Computed values

## Ag3AlGa2S6 (space group P31m)
GGA-PBEsol results
CBM effective mass: 0.32 m₀

## NaSnF2Br (space group P21/m)
GGA-PBEsol results
remark: doubtful
CBM effective mass: 0.64 m₀

## CaMnCl4 (space group P2/m)
r2SCAN+rVV10 results
remark: doubtful
CBM effective mass: 1.77 m₀

## Cu2ZnI4 (space group I-42m)
GGA-PBEsol results
CBM effective mass: 0.21 m₀

## Cs10AgAuO4Te2 (space group I4/mmm)
HSE results
CBM effective mass: 0.57 m₀

## CaMg2CdTeSe3 (space group Immm)
HSE results
CBM effective mass: 0.30 m₀

## CdCl2 (cadmium dichloride) (space group Fdd2)
HSE results
remark: doubtful: it relaxed to a cell whose proportions differ from the given one's by over 8%
CBM effective mass: 0.53 m₀

## ordered In0.4Ga0.4Al0.2Sb (space group I-4m2)
r2SCAN+D3(BJ) results
CBM effective mass: 0.03 m₀

## ordered MgGeSb1.5As0.5 (space group C2)
GGA-PBEsol results
CBM effective mass: 0.04 m₀

## wolframite-type magnesium molybdate
r²SCAN results
CBM effective mass: 1.82 m₀

## Cu2ZnGa2Se3S2 (space group Cm)
GGA-PBEsol results
remark: doubtful: the gap is so narrow that the bands may be inverted
CBM effective mass: 0.07 m₀

## Hg3Zn2Te5 (space group Imm2)
HSE12 results
CBM effective mass: 0.06 m₀

## Fr2PtH2 (space group I4/mmm)
r²SCAN results
CBM effective mass: 0.34 m₀

## BeZn3S2Se2 (space group R3m)
GGA-PBEsol results
CBM effective mass: 0.17 m₀

## MnTiF6 (manganese fluorotitanate) (space group Fm-3m)
r2SCAN+rVV10 results
remark: doubtful
CBM effective mass: 3.41 m₀

## ordered Zn0.75Hg0.25S0.75Te0.125Se0.125 (space group Imm2)
r²SCAN results
CBM effective mass: 0.13 m₀